Computed values

Pt5Pd2Rh5 in C2/m by r²SCAN with spin–orbit coupling => anisotropy constant K 4.26 MJ/m³, magnetic anisotropy energy (MAE) 0.94 meV per magnetic atom, μ₀H_K 23 T, hardness parameter κ 4.94, theoretical (BH)_max 44 kJ/m³
TcAg2F6 in P42/mnm by r²SCAN with spin–orbit coupling => anisotropy constant K -0.50 MJ/m³, magnetic anisotropy energy (MAE) -0.45 meV per magnetic atom
Ir9FeSc2 in P4/mmm by r²SCAN with spin–orbit coupling => anisotropy constant K 2.10 MJ/m³, magnetic anisotropy energy (MAE) 2.3 meV per magnetic atom
Zn2CuNi5 in Pbam by r²SCAN with spin–orbit coupling => anisotropy constant K 0.089 MJ/m³, magnetic anisotropy energy (MAE) 0.0099 meV per magnetic atom
Ir3Mn in Pmmn by r²SCAN with spin–orbit coupling => anisotropy constant K 14.1 MJ/m³, magnetic anisotropy energy (MAE) 4.9 meV per magnetic atom
Pt5Rh3 in Cmmm by r²SCAN with spin–orbit coupling => anisotropy constant K 2.09 MJ/m³, magnetic anisotropy energy (MAE) 0.51 meV per magnetic atom, μ₀H_K 12 T, hardness parameter κ 3.84, theoretical (BH)_max 35 kJ/m³, spin part of the magnetisation 0.42 T
Rh5Co3 in Cmmm by r²SCAN with spin–orbit coupling => anisotropy constant K 0.74 MJ/m³, magnetic anisotropy energy (MAE) 0.16 meV per magnetic atom, μ₀H_K 1.7 T, hardness parameter κ 0.88, theoretical (BH)_max 239 kJ/m³
epsilon-iron oxyhydroxide by r²SCAN with spin–orbit coupling => anisotropy constant K 0.15 MJ/m³, magnetic anisotropy energy (MAE) 0.032 meV per magnetic atom [observed: FeO(OH) (α (goethite), Pnma): magnetic anisotropy constant = 0.06 MJ/m³]
RhCoTi4 in P4/mmm by r²SCAN with spin–orbit coupling => anisotropy constant K -0.054 MJ/m³, magnetic anisotropy energy (MAE) -0.030 meV per magnetic atom
LiNbO3-type ScFeO3 in R3c by r²SCAN with spin–orbit coupling => anisotropy constant K -0.035 MJ/m³, magnetic anisotropy energy (MAE) -0.012 meV per magnetic atom
K2FeF5·H2O in C2/c by r²SCAN with spin–orbit coupling => anisotropy constant K 0.023 MJ/m³, magnetic anisotropy energy (MAE) 0.022 meV per magnetic atom
Ir9FeTi2 in P4/mmm by r²SCAN with spin–orbit coupling => anisotropy constant K -5.39 MJ/m³, magnetic anisotropy energy (MAE) -5.7 meV per magnetic atom
Mo3Cr13 in Amm2 by r²SCAN with spin–orbit coupling => anisotropy constant K 0.032 MJ/m³, magnetic anisotropy energy (MAE) 0.0033 meV per magnetic atom
CuNiCo in P4/nmm by r²SCAN with spin–orbit coupling => anisotropy constant K -0.57 MJ/m³, magnetic anisotropy energy (MAE) -0.058 meV per magnetic atom
Pt9VHf2 in P4/mmm by r²SCAN with spin–orbit coupling => anisotropy constant K 0.36 MJ/m³, magnetic anisotropy energy (MAE) 0.42 meV per magnetic atom
ScFe3C in Pm-3m by r²SCAN with spin–orbit coupling => anisotropy constant K -0.82 MJ/m³, magnetic anisotropy energy (MAE) -0.10 meV per magnetic atom